DFT results

When the (111) surface of TiN (titanium(III) nitride) (Fm-3m, no. 225) (N atom 0.90 Å beneath the outermost atom on one side of a stepped slab, thickness 17.1 Å, in-plane cell 5.98 Å × 5.98 Å, cell angle 60°) is calculated with r²SCAN (remark: r2SCAN probably overstates the clean faces' magnetism), the net Bader charge is -1.60 e and the nearest N–Ti separation is 1.862 Å.